Simulation summary

At the r2SCAN+rVV10 level, C14H16O2 [P-1] shows an average C Bader charge of 0.13 e, an average H Bader charge of 0.03 e and an average O Bader charge of -1.19 e.
According to r2SCAN+U, AgCo(SO4)2 [No. 2] has an energy offset ΔE to the next same-spin valence band of 0.00 eV.
According to r2SCAN+U, CoRhAsO6 [P-31c] has an electronic density of states at the Fermi level N(EF) of 0.044 per eV per atom.
According to r²SCAN, Y2CuSi2 [C2/m] has a K0 of 98 GPa.
At the r²SCAN level, PdPtAg4 [No. 47] shows an ωp of 6.27 eV, an RMS Fermi velocity of 9.55 ×10⁵ m/s, a product of resistivity and mean free path of 12.2 ×10⁻¹⁶ Ω m², a lowest free-carrier plasma energy of 5.31 eV, a largest principal plasma frequency of 7.13 eV and a ρλ product along the best axis of 8.65 ×10⁻¹⁶ Ω m².
According to r²SCAN, Au4Al [No. 87] has a DOS(EF) (with SOC) of 0.26 per eV per atom.
According to r2SCAN+rVV10, Cs8Sb2Po [No. 71] has a mean Bader basin volume V_Bader of Cs of 42.1 Å^3, a mean Bader basin volume V_Bader of Sb of 68.5 Å^3 and a mean Bader basin volume V_Bader of Po of 69.4 Å^3.
According to r²SCAN, Ti5IrPt4 [No. 123] has a DOS(EF) (with SOC) of 0.64 per eV per atom and a cohesive energy including spin-orbit coupling of 5.98 eV/atom.